DFT results

O vacancy near the o-Hf<sub>0.5</sub>Zr<sub>0.5</sub>O<sub>2</sub>(100)/a-Al<sub>2</sub>O<sub>3</sub> interface, 2.9 Å into the amorphous Al2O3 from interface 2, at a site bonded to 3 Al / HSE06 (remark: one site in one model; this method missed its lab check) / isotropic HFCC (27Al) of the atom with the largest spin population, charge state +1: 240.4 MHz